DFT results

According to PBEsol on HSE06 geometries, a Te–Te defect pair (Te_Si–Te_Si) in silicon (Si) (charge +1, spin 1/2, about C3v symmetry, nucleus: Si with 3 Si at 2.33 to 2.35 Å and 1 Te at 2.57 Å, 4.88 Å from the atom with the most spin, mean of 3 alike) (remark: probably depends on the cell's size; the isotropic part lacks core polarization) has an isotropic hyperfine constant a(²⁹Si) of -2.11 MHz and an axial spin-dipolar term b of the ²⁹Si A-tensor (A∥ = a_iso + 2b) of -0.92 MHz.

According to PBEsol on HSE06 geometries, a substitutional P impurity at the Si site complexed with a substitutional vanadium impurity at the Si site in 4H-silicon carbide (4H polytype, charge 0, spin 1, on the quasi-cubic site of Si and the quasi-cubic site of Si, about C1 symmetry, nucleus: Si with 4 C at 1.85 to 1.90 Å, 3.04 Å from the atom with the most spin) (remark: the isotropic part lacks core polarization) has an isotropic hyperfine constant a(²⁹Si) of -20.6 MHz and an axial spin-dipolar term b of the ²⁹Si A-tensor (A∥ = a_iso + 2b) of -0.66 MHz.

According to r²SCAN on HSE06 geometries, a substitutional Ag impurity at the Si site (Ag_Si) in zinc-blende SiGe in F4̄3m, No. 216 (an ordered alloy, charge +1, spin 1, about Cs symmetry, nucleus: Si with 4 Ge at 2.38 to 2.40 Å, 6.21 Å from the atom with the most spin, mean of 2 alike) (remark: the isotropic part lacks core polarization) has an isotropic hyperfine constant a(²⁹Si) of -5.00 MHz and an axial spin-dipolar term b of the ²⁹Si A-tensor (A∥ = a_iso + 2b) of -1.98 MHz.

At the r²SCAN on HSE06 geometries level, Mg on C's site next to Si on C's site in C in Fd-3m (charge +1, spin 1/2, about Cs symmetry, nucleus: Si with 3 C at 1.82 Å and 1 Mg at 2.23 Å, part of the defect, 2.38 Å from the atom with the most spin) (remark: probably depends on the cell's size; the isotropic part lacks core polarization) shows an isotropic hyperfine constant a(²⁹Si) of 33.9 MHz and an axial spin-dipolar term b of the ²⁹Si A-tensor (A∥ = a_iso + 2b) of 1.70 MHz.

At the r²SCAN on HSE06 geometries level, a Hf–Si defect pair (Hf_Si–Si_N) in β-silicon nitride in P6₃/m, No. 176 (charge -2, spin 1/2, on the N site with 3 Si at a mean 1.74 Å, about C1 symmetry, nucleus: Si with 3 N at 1.78 to 1.83 Å and 1 Si at 2.39 Å, 2.39 Å from the atom with the most spin) (remark: the isotropic part lacks core polarization) shows an isotropic hyperfine constant a(²⁹Si) of 11.0 MHz and an axial spin-dipolar term b of the ²⁹Si A-tensor (A∥ = a_iso + 2b) of -14.4 MHz.

At the r²SCAN on HSE06 geometries level, a S–Cu defect pair (S_O–Cuᵢ) in low quartz (silicon dioxide) (charge 0, spin 1/2, about C1 symmetry, nucleus: Si with 3 O at 1.63 to 1.66 Å, 1 Cu at 2.26 Å and 1 S at 2.42 Å, 2.26 Å from the atom with the most spin) (remark: this charge is never the stable one; the isotropic part lacks core polarization) shows an isotropic hyperfine constant a(²⁹Si) of -347 MHz and an axial spin-dipolar term b of the ²⁹Si A-tensor (A∥ = a_iso + 2b) of -19.7 MHz.

At the DD-PBE0 on HSE06 geometries level, a C–Si defect pair (C_Al–Si_Al) in corundum (aluminium oxide) (charge -1, spin 1/2, about C1 symmetry, nucleus: Si with 3 O at 1.61 to 1.63 Å and 1 C at 1.79 Å, part of the defect, 1.79 Å from the atom with the most spin) (remark: the isotropic part lacks core polarization) shows an isotropic hyperfine constant a(²⁹Si) of 9.41 MHz and an axial spin-dipolar term b of the ²⁹Si A-tensor (A∥ = a_iso + 2b) of -2.96 MHz.

At the r²SCAN on HSE06 geometries level, a Si–Si defect pair (Si_Hf–Si_Hf) in hafnon (hafnium orthosilicate) (charge +1, spin 1/2, about C1 symmetry, nucleus: Si with 4 O at 1.59 to 1.68 Å, part of the defect, 3.97 Å from the atom with the most spin) (remark: the isotropic part lacks core polarization) shows an isotropic hyperfine constant a(²⁹Si) of 0.02 MHz and an axial spin-dipolar term b of the ²⁹Si A-tensor (A∥ = a_iso + 2b) of -0.20 MHz.